Calculated properties

Within r2SCAN, a solute Cl atom at the (111) pure twist boundary (Σ7 CSL) in fcc Cu (A = 1.16 nm² per solute) (remark: not checked against measurements) is found to have a free-surface segregation energy, ΔE<sub>seg</sub>^FS, relative to substitutional solute in bulk Cu, with the solute where cleavage leaves it (negative = segregation favored) of -3.12 eV.